Computed values

Formula; System; Functional; Remark; Result
clean Ru(0001); "reaction [C2H5O]* + Ru(chd)(CO)3 → [C2H5O]Ru(chd)(CO)2* + CO (Ru(chd)(CO)3 = tricarbonyl(1,3-cyclohexadiene)ruthenium) at a full inhibitor layer of ethanol (bound by EtOH → C2H5O* + ½ H2; 5.7 per nm²), less one molecule per cell,, surface cell area 1.57 nm²"; rev-vdW-DF2//r2SCAN+rVV10; "not checked against measurements; a spectator ligand has slipped on or left its metal"; "reaction energy from the separated reactants to the adsorbed products -1.59 eV; net reaction energy with reactants and products at infinite separation 0.24 eV"
formation of Mo(CH3C(O)CHC(CH2)O)(acac)* and H* from Mo(acac)2* on Mo(321); acac: acetylacetonate; r2SCAN+rVV10//rev-vdW-DF2; this method puts whole depositions too far uphill; reaction energy relative to isolated adsorbed species, without coadsorbate interactions -0.94 eV